{"formula": "Cs2TcBr6", "sg": "Fm-3m, no. 225", "xc": "r2SCAN", "a [Å]": 10.71, "volumetric mass density [g/cc]": 4.552, "average nearest-neighbor distance [Å]": 2.798, "shortest interatomic distance [Å]": 2.514}
{"formula": "Hf5Zr2N7", "sg": "I4/mmm, no. 139", "case": "C_{N} defect (site 2 of 4), 2.86% C", "xc": "r2SCAN", "mean density of states in a window of roughly ±0.4 eV centred on EF [states/eV per atom]": 0.291}
{"formula": "SrPd2Bi", "sg": "R-3m", "case": "neutral Pd interstitial, 32-atom cell, from the pure elements", "xc": "r2SCAN", "E_f [eV]": -0.17}
{"formula": "RuPdGa2", "sg": "P4/mmm", "xc": "WC", "calculated band-gap energy [eV]": 0.00}
{"formula": "YScIn2N4", "sg": "I4/mmm, no. 139", "case": "neutral V_{Y} defect, 32-atom cell", "xc": "r²SCAN+D3(BJ)-ATM", "calculated energy of the lowest unoccupied state relative to the highest occupied state [eV]": 0.000}
{"formula": "MnC2O6", "sg": "R-3, no. 148", "case": "freestanding sheet, 4 layers", "xc": "HSE06", "calculated band-gap energy [eV]": 3.32}
{"formula": "Y6Au4AlGa", "sg": "I4/mmm, no. 139", "xc": "LDA", "remark": "doubtful: it includes the strain energy of another functional's geometry", "heat of formation [eV per atom]": -0.78}
{"formula": "B2 ruthenium aluminide", "case": "Re_{Ru} defect, 1 in 16", "xc": "WC", "mean density of states in a window of roughly ±0.4 eV centred on EF [states/eV per atom]": 0.724}
{"formula": "Pd2OCl2", "sg": "I41/amd", "xc": "HSE06", "electron effective mass [mₑ]": 1.30}
{"formula": "hexagonal Laves phase ZrV2 (10-10) surface", "case": "4.5 Å film", "xc": "r2SCAN", "mean density of states in a window of roughly ±0.2 eV centred on EF [states/eV per atom]": 1.282}
{"formula": "half-Heusler YbPtSb", "case": "neutral Pt_{Yb} defect, 24-atom cell", "xc": "r2SCAN", "remark": "doubtful", "mean density of states in a window of roughly ±0.4 eV centred on EF [states/eV per atom]": 4.998}
{"formula": "AuAg14Zn", "sg": "Amm2, no. 38", "case": "neutral V_{Ag} defect (site 5 of 7), 32-atom cell", "xc": "SOGGA", "mean density of states in a window of roughly ±0.4 eV centred on EF [states/eV per atom]": 0.250}
{"formula": "HfNbCN", "sg": "P3m1, no. 156", "xc": "HSE06", "calculated band-gap energy [eV]": 0.00}
{"formula": "UCuSb2 (101) surface", "sg": "P4/nmm, no. 129", "case": "7.8 Å film", "xc": "PBEsol", "calculated band-gap energy [eV]": 0.00}
{"formula": "Rh6In3B2Sn2", "sg": "P-62m, no. 189", "case": "neutral Sn_{In} defect, 26-atom cell", "xc": "PBEsol", "mean density of states in a window of roughly ±0.4 eV centred on EF [states/eV per atom]": 0.323}
{"formula": "CsCu2Cl2I", "sg": "P2_1/m, no. 11", "case": "neutral Cl_{i} defect, 24-atom cell", "xc": "LDA", "calculated largest energy gap near the Fermi level [eV]": 2.088, "calculated energy of the lowest unoccupied state relative to the highest occupied state [eV]": 0.000}
{"formula": "MgPt2Si2", "sg": "C2/m", "xc": "r2SCAN", "mean density of states in a window of roughly ±0.2 eV centred on EF [states/eV per atom]": 0.259}
{"formula": "CoCu2Al (010) surface", "sg": "C2/m, no. 12", "case": "4.0 Å film", "xc": "r2SCAN", "E_surf [J/m²]": 1.99}
{"formula": "Sr2MgIn7", "sg": "P-4m2, no. 115", "case": "Zn_{In} defect (site 2 of 5), 1 in 28", "xc": "HSE06", "mean density of states in a window of roughly ±0.4 eV centred on EF [states/eV per atom]": 0.246}
{"formula": "Fr4TlF5", "sg": "I4", "case": "neutral Fr-on-Tl antisite, 40-atom cell, from the pure elements", "xc": "PET-MAD-S 1.6 (machine-learned potential)", "E_f [eV]": -1.04}
{"formula": "Ca2LaAl9", "sg": "R-3m, no. 166", "case": "Sr_{La} defect, 1 in 4", "xc": "r²SCAN+SOC", "mean density of states in a window of roughly ±0.4 eV centred on EF [states/eV per atom]": 0.412}
{"formula": "NbMo7", "sg": "R-3m", "case": "neutral Mo-on-Nb antisite, 32-atom cell", "xc": "PBEsol", "mean density of states in a window of roughly ±0.4 eV centred on EF [states/eV per atom]": 0.581}
{"formula": "SnSi3 (010) surface", "sg": "Imm2, no. 44", "case": "13.2 Å film, hydrogen-capped", "xc": "r²SCAN+rVV10", "ionisation energy [eV]": 4.43}
{"formula": "Fe3InPb2", "sg": "Cmmm, no. 65", "xc": "PBEsol", "bulk modulus B0 [GPa]": 90}
{"formula": "Sr5AgZn4 (101) surface", "sg": "P4/mmm, no. 123", "case": "7.5 Å film", "xc": "r2SCAN", "work function φ [eV]": 3.04}
{"formula": "Mg2Ag2In (100) surface", "sg": "P4/mbm, no. 127", "case": "3.8 Å film", "xc": "r2SCAN", "remark": "doubtful", "mean density of states in a window of roughly ±0.2 eV centred on EF [states/eV per atom]": 0.462}
{"formula": "Sn4Ge2S3Te3", "sg": "Pm, no. 6", "xc": "LDA", "calculated energy of the lowest unoccupied state relative to the highest occupied state [eV]": 0.196}
{"formula": "Sc4GeS2", "sg": "P21/m", "case": "Al substituting for Ge, 1 in 4", "xc": "TM", "mean density of states in a window of roughly ±0.4 eV centred on EF [states/eV per atom]": 0.644}
{"formula": "RbNaHg2Br6 (11-20) surface", "sg": "R-3, no. 148", "case": "7.1 Å film", "xc": "r2SCAN", "remark": "doubtful: the cells may differ in a second way, such as a distortion that only some of them made, so their differences needn't come from the stated change", "calculated Eg (direct) [eV]": 3.034}
{"formula": "beta-barium hexafluorozirconate", "xc": "r2SCAN", "calculated Eg (direct) [eV]": 7.235}
{"formula": "PdCuSn", "sg": "I4/mmm", "case": "neutral Sn-on-Pd antisite, 30-atom cell", "xc": "PBEsol", "mean density of states in a window of roughly ±0.4 eV centred on EF [states/eV per atom]": 0.330}
{"formula": "TiVCoAl (110) surface", "sg": "F-43m, no. 216", "case": "4.2 Å film", "xc": "MACE-MPA-0+D3(BJ) (machine-learned potential)", "E_surf [J/m²]": 2.58}